| crystal | case | theory | remark | shortest Se-N distance (center to ligand) [Å] | longest Se-N distance (center to ligand) [Å] | N-Se-N angle [degrees] |
|---|---|---|---|---|---|---|
| gaseous Se(NH2)(NEtMe)⁺ | doublet, cation of: amido(ethylmethylamido)selenium | ωB97X-D3(BJ) | the ion is at best metastable | 1.779 | 1.794 | 100 |